Computed values

free-standing (110)-cut membrane of rutile-structured GeO2 (P42/mnm) comprising 4 cationic layers, (2×1) cell, 2 HCl(ads)/36 Å² on each side; r2SCAN+rVV10 (remark: not checked against measurements); in-plane surface stress τ in the direction of the 5.75 Å cell vector (positive in tension) -3.19 N/m; tension-positive surface stress at right angles to the cell's 5.75 Å side 0.29 N/m; magnitude of the surface stress fxy (x along the 5.75 Å cell edge) 0.00 N/m